amorphous SiO2 with 4.1×10¹⁴ OH/cm², reaction Ru(tmm)(CO)3 → Ru(tmm)(CO)2* + CO (Ru(tmm)(CO)3 = tricarbonyl(trimethylenemethane)ruthenium) at a full inhibitor layer of 2,2,6,6-tetramethyl-3,5-heptanedione (enol) (bound by Hthd + OH* → C11H19O2* + H2O; 1.4 per nm²), 1.45 nm² surface unit cell, gas-phase pressure of 10 Pa / transition-state theory on r²SCAN+rVV10 (remark: not checked against measurements; an unconfirmed saddle; one patch of a glass that a learned potential made; the reference layer relaxed to a lower form; the separated products may be too high; the slab has a lower form; with estimated vibrations) / log10(r_net / s⁻¹) per site at 150 °C, competing reactions neglected: -22.3 / log10(r_net / s⁻¹) per site at 250 °C, competing reactions neglected: -18.4 / log10(r_net / s⁻¹) per site at 350 °C, competing reactions neglected: -15.7
amorphous Si3N4 surface with 4.3 NH2 nm⁻² and 4.3 NH nm⁻², reaction N-H* + EtI → N-C2H5* + HI (EtI = iodoethane), 1.16 nm² surface unit cell, gas-phase pressure of 10 Pa / transition-state theory on ωB97M-V//r²SCAN+rVV10 (remark: r2SCAN+rVV10 missed its lab check on sticking probabilities; its edge-sharing tetrahedra may be unusually reactive; one patch of a glass that a learned potential made; the adsorbed product is no minimum; the slab has a lower form) / log10(r_net / s⁻¹) per site at 150 °C, competing reactions neglected: -10.8 / log10(r_net / s⁻¹) per site at 250 °C, competing reactions neglected: -8.7 / log10(r_net / s⁻¹) per site at 350 °C, competing reactions neglected: -7.2 / log10(r_net / s⁻¹) per site at 450 °C, competing reactions neglected: -6.1
clean (0001) facet of Ru, reaction HfCp(NMe2)3 → Hf(C5H5)(NMe2)2* + NMe2* (HfCp(NMe2)3 = (cyclopentadienyl)tris(dimethylamido)hafnium) at a full inhibitor layer of ethanol (bound by EtOH → C2H5O* + ½ H2; 5.7 per nm²), less one molecule per cell,, 1.57 nm² surface unit cell, gas-phase pressure of 10 Pa / transition-state theory on optB88-vdW//r²SCAN+rVV10 (remark: not checked against measurements; a product has no bond to the surface, and might desorb; an unconfirmed saddle; the inhibitors move aside, over an unknown barrier; with estimated vibrations) / log10(r_net / s⁻¹) per site at 150 °C, competing reactions neglected: -13.5 / log10(r_net / s⁻¹) per site at 250 °C, competing reactions neglected: -12.2 / log10(r_net / s⁻¹) per site at 350 °C, competing reactions neglected: -11.4
amorphous HfO2 with 6.7×10¹⁴ OH/cm², reaction O-H* + HfCp(NMe2)3 → O-Hf(C5H5)(NMe2)2* + HNMe2 (HfCp(NMe2)3 = (cyclopentadienyl)tris(dimethylamido)hafnium) at a full inhibitor layer of butylamine (bound by BuNH2 + OH* → C4H10N* + H2O; 4.2 per nm²), 1.19 nm² surface unit cell, gas-phase pressure of 10 Pa / transition-state theory on optB88-vdW//r²SCAN+rVV10 (remark: not checked against measurements; a higher saddle may lie on the way; a spectator ligand has slipped on or left its metal; a surface atom is drawn up, over an unknown barrier; from a constrained structure, not a true saddle; one patch of a glass that a learned potential made; the separated products may be too high; the true top may be higher; with estimated vibrations) / log10(r_net / s⁻¹) per site at 150 °C, competing reactions neglected: -31.6 / log10(r_net / s⁻¹) per site at 250 °C, competing reactions neglected: -26.9 / log10(r_net / s⁻¹) per site at 350 °C, competing reactions neglected: -23.8
amorphous Al2O3 with 7.2×10¹⁴ OH/cm², reaction Ru(tmm)(CO)3 → Ru(tmm)(CO)2* + CO (Ru(tmm)(CO)3 = tricarbonyl(trimethylenemethane)ruthenium) at a full inhibitor layer of aniline (bound by aniline + OH* → C6H6N* + H2O; 4.5 per nm²), 1.11 nm² surface unit cell, gas-phase pressure of 10 Pa / transition-state theory on r²SCAN+rVV10 (remark: not checked against measurements; a surface atom is drawn up, over an unknown barrier; from a constrained structure, not a true saddle; one patch of a glass that a learned potential made; the final products' energy is unknown; the slab has a lower form; with estimated vibrations) / log10(r_net / s⁻¹) per site at 150 °C, competing reactions neglected: -73.6 / log10(r_net / s⁻¹) per site at 250 °C, competing reactions neglected: -59.6 / log10(r_net / s⁻¹) per site at 350 °C, competing reactions neglected: -50.1
clean (110) facet of W, reaction iPrOH → OiPr* + H* (by O-H scission; iPrOH = isopropanol), 1.13 nm² surface unit cell, gas-phase pressure of 10 Pa / transition-state theory on rev-vdW-DF2//r²SCAN+rVV10 (remark: this method missed its lab check on sticking probabilities) / log10(r_net / s⁻¹) per site at 150 °C, competing reactions neglected: 4.5 / log10(r_net / s⁻¹) per site at 250 °C, competing reactions neglected: 4.5 / log10(r_net / s⁻¹) per site at 350 °C, competing reactions neglected: 4.4 / log10(r_net / s⁻¹) per site at 450 °C, competing reactions neglected: 4.4